Computed values

crystal, case, functional, remark, result
"hydroxylated α-cristobalite SiO2(101) (single silanols, 4.9 OH/nm²)", "reaction O-InMe2* + OH → O-InMe(OH)* + Me (ligand's substitution by a radical; following O-H* + InMe3 → O-InMe2* + CH4; the grafted In is bonded to one O and one OH of the surface), 1.63 nm² cell", HSE06-D3(BJ)//r2SCAN+rVV10, "not checked against measurements; an electron probably moves, or a bond changes, on adsorption; the surface has already gained unpaired spins", adsorption energy before reaction (negative if bound) -1.42 eV
clean Ge(111)-2×2 with adatoms, "reaction H2Se(g) → SeH* + H* (dissociative adsorption; SeH goes to the Ge adatom and H to the Ge rest atom) at an adatom and the nearest rest atom (bare Ge and bare Ge), 1.66 nm² cell", HSE06-D3(BJ)//r2SCAN+rVV10, not checked against measurements, adsorption energy before reaction (negative if bound) -0.46 eV; reaction energy (from the separated reactants to the product) -1.47 eV
clean Si(111)-2×2 with adatoms, "reaction SiH2Br2(g) → SiH2Br* + Br* (dissociative adsorption; SiH2Br goes to the Si rest atom and Br to the Si adatom) at an adatom and the nearest rest atom (bare Si and bare Si), 1.54 nm² cell", HSE06-D3(BJ)//r2SCAN+rVV10, not checked against measurements, adsorption energy before reaction (negative if bound) -0.70 eV; reaction energy (from the separated reactants to the product) -2.59 eV
β-Si3N4(0001) terminated with 6.0 NH2/nm² and 6.0 NH/nm², "etch step (*N)2SiF2 + HCl(g) → (*N)SiClF2 + *NH (HCl breaking the Si-N back bond; once the site has reacted with 1 HF; the site also has a dative bond to *NH2), 1.50 nm² cell", HSE06-D3(BJ)//r2SCAN+rVV10, not checked against measurements; a proton is already shared or passed in the adsorbed state, adsorption energy before reaction (negative if bound) -1.10 eV